| compound | system | method | remark | result |
|---|---|---|---|---|
| amorphous In-Ga-O with In:Ga = 1:1 | Ga atom (bonded to 3 O and 1 H; to 4 O without the defect; 1.76 Å from the defect) at an O vacancy holding one H (charge +1; as H on metal; the missing O was bonded to 1 In and 2 Ga; nearest metals Ga at 1.9 Å, Ga at 1.9 Å, In at 2.4 Å, In at 3.4 Å and Ga at 3.5 Å) | r²SCAN | such values missed their lab check; a learned potential made the glass | quadrupole coupling C_Q of ⁷¹Ga 29.7 MHz; field-gradient asymmetry η 0.55 |
| amorphous Ga2O3 (a-Ga2O3) | Ga atom (bonded to 4 O; 3.55 Å from the defect) at an O vacancy (charge +2; the missing O was bonded to 3 Ga; nearest metals Ga at 1.7 Å, Ga at 2.1 Å, Ga at 2.8 Å, Ga at 3.1 Å and Ga at 3.6 Å) | HSE06 on r²SCAN geometries | such values missed their lab check; a learned potential made the glass; includes a lasting rearrangement of the glass | quadrupole coupling C_Q of ⁷¹Ga 18.9 MHz |
| amorphous In-Ga oxide (In:Ga = 1:5) | Ga atom (bonded to 5 O; 3.62 Å from the defect) at an O vacancy holding one H (charge -1; as H on metal; the missing O was bonded to 1 In and 2 Ga; nearest metals Ga at 1.3 Å, Ga at 2.0 Å, In at 2.2 Å, Ga at 3.5 Å and Ga at 3.6 Å) | r²SCAN | such values missed their lab check; a learned potential made the glass; metals trap two of the electrons, and in HSE06 such forms are almost never as stable as charge +1 | quadrupole coupling C_Q of ⁷¹Ga 13.4 MHz; field-gradient asymmetry η 0.75 |
| amorphous InGaZnO4 (a-InGaZnO4) | Ga atom (with a share of the trapped electrons; neighbours O at 1.88, 1.95 and 2.03 Å; nearest metal Zn at 2.51 Å; 1.62 Å from the defect) at an O vacancy with one H 2.1 Å away (charge -1; as H on metal; the missing O was bonded to 1 Ga and 2 Zn; the metals nearest to the vacant site are Zn at 1.4 Å, Ga at 1.6 Å, Zn at 2.8 Å, Zn at 3.4 Å and Zn at 3.6 Å) | r²SCAN | such values missed their lab check; a learned potential made the glass; metals trap two of the electrons, and in HSE06 such forms are almost never as stable as charge +1 | quadrupole coupling C_Q of ⁷¹Ga -32.3 MHz; field-gradient asymmetry η 0.44 |
| amorphous Ga-Zn oxide (Ga:Zn = 2:1) | Ga atom (bonded to 4 O; 3.28 Å from the defect) at an O vacancy with one H 3.6 Å away (charge -1; as H on metal; the missing O was bonded to 2 Ga and 1 Zn; the metals nearest to the vacant site are Ga at 1.5 Å, Ga at 1.6 Å, Zn at 2.1 Å, Ga at 3.2 Å and Ga at 3.2 Å) | r²SCAN | such values missed their lab check; a learned potential made the glass; metals trap two of the electrons; includes a lasting rearrangement of the glass | quadrupole coupling C_Q of ⁷¹Ga -9.1 MHz; field-gradient asymmetry η 0.89 |
| a-In–Ga–Zn–O with cation ratio In:Ga:Zn = 2:3:1 | Ga atom (bonded to 4 O; 3.13 Å from the defect) at interstitial H (charge -1; as a hydroxyl; nearest metals Zn at 2.3 Å, Ga at 2.5 Å, In at 2.7 Å, In at 3.0 Å and Ga at 3.1 Å) | LAK on r²SCAN geometries | such values missed their lab check; a learned potential made the glass; it may ionize in a larger cell; metals trap two of the electrons, and in HSE06 such forms are almost never as stable as charge +1; includes a lasting rearrangement of the glass | quadrupole coupling C_Q of ⁷¹Ga 22.3 MHz |
| a-In–Ga–Zn–O with cation ratio In:Ga:Zn = 1:4:1 | Ga atom (bonded to 4 O; to 5 O without the defect; 3.70 Å from the defect) at an O vacancy holding one H (charge -1; as H on metal; the missing O was bonded to 3 Ga; nearest metals Ga at 1.5 Å, Ga at 2.1 Å, Ga at 2.4 Å, Ga at 3.7 Å and Ga at 3.8 Å) | HSE06 on r²SCAN geometries | such values missed their lab check; a learned potential made the glass; metals trap two of the electrons, and in HSE06 such forms are almost never as stable as charge +1; the sign means little, as η is near 1 | quadrupole coupling C_Q of ⁷¹Ga 19.3 MHz |
| amorphous Ga-Zn-O with Ga:Zn = 5:1 | Ga atom (bonded to 4 O; to 5 O without the defect; 1.96 Å from the defect) at an O vacancy holding one H (charge +1; as H on metal; the missing O was bonded to 3 Ga; nearest metals Ga at 1.6 Å, Ga at 2.0 Å, Ga at 3.0 Å, Ga at 3.1 Å and Zn at 3.3 Å) | LAK on r²SCAN geometries | such values missed their lab check; a learned potential made the glass; includes a lasting rearrangement of the glass | quadrupole coupling C_Q of ⁷¹Ga 12.9 MHz |
| amorphous Ga-Zn oxide (Ga:Zn = 1:2) | Ga atom (bonded to 4 O; 3.90 Å from the defect) at interstitial H (charge -1; as a hydroxyl; nearest metals Ga at 2.3 Å, Ga at 2.5 Å, Ga at 2.5 Å, Zn at 3.0 Å and Zn at 3.5 Å) | LAK on r²SCAN geometries | such values missed their lab check; a learned potential made the glass; metals trap two of the electrons, and in HSE06 such forms are almost never as stable as charge +1 | quadrupole coupling C_Q of ⁷¹Ga 11.3 MHz |
| amorphous In-Ga-Zn oxide (In:Ga:Zn = 3:2:1) | Ga atom (bonded to 5 O; 2.73 Å from the defect) at interstitial H (charge -1; as a hydroxyl; nearest metals Zn at 2.4 Å, Zn at 2.6 Å, Ga at 2.7 Å, In at 2.7 Å and In at 3.0 Å) | r²SCAN | such values missed their lab check; a learned potential made the glass; metals trap two of the electrons, and in HSE06 such forms are almost never as stable as charge +1; includes a lasting rearrangement of the glass | quadrupole coupling C_Q of ⁷¹Ga 8.8 MHz; field-gradient asymmetry η 0.53 |
| amorphous Ga-Zn-O with Ga:Zn = 1:1 | Ga atom (with a share of the trapped electrons; neighbours O at 1.84, 1.97 and 2.02 Å; nearest metal Zn at 2.33 Å; 2.67 Å from the defect) at interstitial H (charge -1; as a hydroxyl; nearest metals Zn at 2.4 Å, Zn at 2.4 Å, Zn at 2.5 Å, Zn at 2.6 Å and Ga at 2.7 Å) | r²SCAN | such values missed their lab check; a learned potential made the glass; metals trap two of the electrons; includes a lasting rearrangement of the glass | quadrupole coupling C_Q of ⁷¹Ga -32.0 MHz; field-gradient asymmetry η 0.88 |
| amorphous In-Ga-O with In:Ga = 3:1 | Ga atom (bonded to 4 O at 1.85 to 1.89 Å), no defects, quench #7 | LAK on r²SCAN geometries | such values missed their lab check; a learned potential made the glass | quadrupole coupling C_Q of ⁷¹Ga -9.5 MHz |
| a-In–Ga–Zn–O with cation ratio In:Ga:Zn = 1:2:1 | Ga atom (bonded to 4 O; 2.52 Å from the defect) at interstitial H (charge +1; as a hydroxyl; nearest metals Ga at 2.5 Å, Ga at 2.5 Å, Zn at 2.9 Å, In at 3.0 Å and In at 4.0 Å) | LAK on r²SCAN geometries | such values missed their lab check; a learned potential made the glass; includes a lasting rearrangement of the glass | quadrupole coupling C_Q of ⁷¹Ga 21.2 MHz |
| a-In–Ga–Zn–O with cation ratio In:Ga:Zn = 3:1:2 | Ga atom (neighbours O at 1.82, 1.89, 2.00 and 2.20 Å; H at 1.64 Å; nearest metal In at 3.00 Å; 1.64 Å from the defect) at an O vacancy with one H 2.0 Å away (charge -1; as H on metal; the missing O was bonded to 3 In; the metals nearest to the vacant site are In at 1.7 Å, In at 1.7 Å, In at 2.2 Å, Ga at 3.6 Å and Ga at 3.6 Å) | HSE06 on r²SCAN geometries | such values missed their lab check; a learned potential made the glass; metals trap two of the electrons, and in HSE06 such forms are almost never as stable as charge +1 | quadrupole coupling C_Q of ⁷¹Ga 27.8 MHz; field-gradient asymmetry η 0.50 |
| amorphous In-Ga oxide (In:Ga = 2:1) | Ga atom (bonded to 4 O; 2.60 Å from the defect) at interstitial H (charge -1; as a hydroxyl; nearest metals In at 2.5 Å, Ga at 2.6 Å, In at 2.6 Å, In at 2.7 Å and In at 3.3 Å) | LAK on r²SCAN geometries | such values missed their lab check; a learned potential made the glass; metals trap two of the electrons, and in HSE06 such forms are almost never as stable as charge +1 | quadrupole coupling C_Q of ⁷¹Ga 15.4 MHz |
| a-In–Ga–Zn–O with cation ratio In:Ga:Zn = 1:3:2 | Ga atom (bonded to 4 O at 1.81 to 1.92 Å), no defects, quench #8 | LAK on r²SCAN geometries | such values missed their lab check; a learned potential made the glass | quadrupole coupling C_Q of ⁷¹Ga 13.2 MHz |